[r²SCAN] monoclinic Hf4MnCuP2 (Pm): Cu NQCC (absolute value) = 19.9 MHz, highest zero-field quadrupole resonance frequency of the Cu nuclei = 11.3 MHz
[r2SCAN+rVV10] monoclinic HfNbSe4 (C2/m): Nb NQCC (absolute value) = 44.9 MHz, highest zero-field quadrupole resonance frequency of the Nb nuclei = 7.40 MHz
[r²SCAN] tetragonal Mg2Ni5GaB2 (P4/mbm): Ga NQCC (absolute value) = 12.3 MHz, highest zero-field quadrupole resonance frequency of the Ga nuclei = 6.14 MHz, Vzz(B) = -0.52 ×10²¹ V/m², quadrupole asymmetry parameter for boron = 0.43, B NQCC (absolute value) = 0.512 MHz, highest zero-field quadrupole resonance frequency of the B nuclei = 0.264 MHz
[r²SCAN] trigonal CsLu(SeO4)2 (P-3): Lu NQCC (absolute value) = 361 MHz, highest zero-field quadrupole resonance frequency of the Lu nuclei = 77.4 MHz, Vzz(Se) = -6.39 ×10²¹ V/m², quadrupole asymmetry parameter for selenium = 0.00
[r²SCAN] orthorhombic Mg2Ir2Ge (Immm): Ge NQCC (absolute value) = 110 MHz, highest zero-field quadrupole resonance frequency of the Ge nuclei = 18.0 MHz
[r²SCAN] triclinic ordered K0.5Li0.5BiF4 (P-1): Li NQCC (absolute value) = 0.318 MHz, highest zero-field quadrupole resonance frequency of the Li nuclei = 0.160 MHz, Vzz(Bi) = -8.28 ×10²¹ V/m², quadrupole asymmetry parameter for bismuth = 0.43, Bi NQCC (absolute value) = 84.5 MHz, highest zero-field quadrupole resonance frequency of the Bi nuclei = 13.9 MHz
[r2SCAN+rVV10] Hg6As2Br2Cl (P-1): Br NQCC (absolute value) = 249 MHz, highest zero-field quadrupole resonance frequency of the Br nuclei = 125 MHz, Vzz(Cl) = -9.70 ×10²¹ V/m², quadrupole asymmetry parameter for chlorine = 0.21, Cl NQCC (absolute value) = 19.2 MHz, highest zero-field quadrupole resonance frequency of the Cl nuclei = 9.65 MHz
[r²SCAN] tetragonal BaZnP2 (I4/mmm): Zn NQCC (absolute value) = 2.52 MHz, highest zero-field quadrupole resonance frequency of the Zn nuclei = 0.756 MHz
[r2SCAN+rVV10] CsRbPdCl4 (Pmmm): Rb NQCC (absolute value) = 6.86 MHz, highest zero-field quadrupole resonance frequency of the Rb nuclei = 3.80 MHz, Vzz(Cl) = 17.9 ×10²¹ V/m², quadrupole asymmetry parameter for chlorine = 0.16, Cl NQCC (absolute value) = 35.3 MHz, highest zero-field quadrupole resonance frequency of the Cl nuclei = 17.7 MHz
[r²SCAN] tetragonal TiMnRhAl (I-4m2): Al NQCC (absolute value) = 1.33 MHz, highest zero-field quadrupole resonance frequency of the Al nuclei = 0.397 MHz
[r2SCAN+U+rVV10] triclinic Rb2Cu2NiCl6 (P-1): Cu NQCC (absolute value) = 63.3 MHz, highest zero-field quadrupole resonance frequency of the Cu nuclei = 31.6 MHz, Vzz(Ni) = -1.41 ×10²¹ V/m², quadrupole asymmetry parameter for nickel = 0.38, Ni NQCC (absolute value) = 5.54 MHz, highest zero-field quadrupole resonance frequency of the Ni nuclei = 2.84 MHz
[r²SCAN] rhombohedral Mg2InNbO6 (R3): Nb NQCC (absolute value) = 32.8 MHz, highest zero-field quadrupole resonance frequency of the Nb nuclei = 5.47 MHz